Calculated properties

1. yttrium molybdenum nitride (YMoN₃) [Ama2, orthorhombic], (100) surface plane, 7.4 Å film: HSE06 hybrid DFT IP 5.06 eV
2. ScTeI [P3m1], neutral Te-on-I antisite, 27-atom cell, from the pure elements: vdW-DF-C09 (remark: doubtful: it includes the strain energy of another functional's geometry) E_f 1.87 eV
3. intermetallic RhPtPdSn [Pmmm, orthorhombic], neutral platinum-on-tin antisite (Pt_Sn), 32-atom cell: HISS DOS near E_F (about ±0.4 eV) 0.667 states/eV per atom
4. rubidium copper carbide (RbCuC₂) [P4₂/mmc, tetragonal], barium at the rubidium position (Ba_Rb), 1 in 8: optB88-vdW calculated largest eigenvalue gap in the neighborhood of the Fermi level 1.724 eV, calculated energy of the lowest unoccupied state relative to the highest occupied state 0.000 eV